DFT results

Crystal	Symmetry	System	Functional	Remark	Result
BeCN2	#119	-	r²SCAN	signs depend on the cell's orientation	d31 coefficient for second-harmonic generation -0.88 pm/V
Sr3P6O6N8	#147	O 1s, reference: IrO2, in space group 136	r²SCAN	-	EB measured from E_VBM 530.02 eV; XPS binding energy shift 0.02 eV; core-level shift excluding final-state screening -2.44 eV; screening correction to the initial-state core-level shift 2.46 eV